| formula | symmetry | case | theory | static dielectric constant ε_s (AMSET input) | effective polar optical phonon energy [meV] |
|---|---|---|---|---|---|
| Ag2MgSnTe4 | I-4 | temperature: 900, bands: hse06, carriers: electrons, doping: 19 | phonons at Γ and the response to a field (r2SCAN+rVV10) | 11.3 | 21 |
| hexagonal Ba3GaN3 | No. 176 | temperature: 900, bands: hse06, carriers: electrons, doping: 19 | phonons at Γ and the response to a field (r2SCAN) | 19.1 | 40 |
| orthorhombic Sn2TeS | No. 31 | temperature: 900, bands: hse06, carriers: holes, doping: 19 | phonons at Γ and the response to a field (r2SCAN) | 25.8 | 22 |
| W3MoSe8 | P-6m2 | - | phonons at Γ and the response to a field (r2SCAN+rVV10) | 12.1 | 34 |